Computed values

| Compound | Functional | Minimum bond length from adsorbed-species carbon to surface platinum [angstrom] | d_max(C-C) within the adsorbate [angstrom] | Adsorbate C–O bond length [angstrom] |
|---|---|---|---|---|
| CH3C(CH3)OH adsorbed on Pt(111) | rev-vdW-DF2 | 2.15 | 1.52 | 1.40 |